Computed values

- MgHfO₃ (Cmcm, no. 63): DFT (LDA) harmonic mean of the directional hole effective masses 0.835 mₑ
- SrNi₃ZnAl (P2/m, no. 10): MACE-MPA-0 (machine-learned potential) shear modulus (VRH average) 41.40 GPa, E_VRH 106.3 GPa, Poisson's ratio (Voigt–Reuss–Hill average) 0.283, aggregate compressional wave velocity V_P 4.734 km s⁻¹, transverse elastic wave velocity in the polycrystal 2.602 km s⁻¹, Debye temperature from elastic constants 341.9 K